DFT results

With AM05, we obtain for a (001) slab of YNbO4 (yttrium orthoniobate) in P2/c (slab thickness = 5.3 Å) a surface energy σ of 0.91 J/m².